Simulation summary

When CsCdInTe3 (C2/c) is calculated with B3LYP, the lattice parameter along the a axis is 13.019 Å, the length of lattice vector b is 13.019 Å, the c is 25.185 Å and the interaxial angle β is 97.43 °. In the lab, AgInTe2 (I-42d) shows a = 6.42, c = 12.59 Å (chalcopyrite, 298 K). We ran BLYP on chalcopyrite AgInTe2 and found that its lattice parameter along the a axis is 6.732 Å and its c is 13.305 Å.